Simulation summary

When O4 Pa2 S1 (R-3m) is calculated with r2SCAN+rVV10, the net moment is 0.00 μB/atom. When Os4Pt (P63/mmc) is calculated with r2SCAN meta-GGA, the net moment is 0.00 μB/atom. When cesium metatitanate (Cmcm) is calculated with HSEsol, the net moment is 0.00 μB/atom. We ran r2SCAN+U+rVV10 on Cl4 Fe1 Mo1 (I4/m) and found that its net moment is 0.00 μB/atom. When F6 Mn1 Pd2 (P312) is calculated with r2SCAN+U, the net moment is 0.00 μB/atom. When As1 Fe2 Li1 O6 (Pmn2<sub>1</sub>) is calculated with r2SCAN+U, the net moment is 0.00 μB/atom. When Co2NiPt (I-4) is calculated with r2SCAN meta-GGA, the net moment is 1.24 μB/atom. We ran r2SCAN+U on yttrium borate (R-3c) and found that its net moment is 0.00 μB/atom.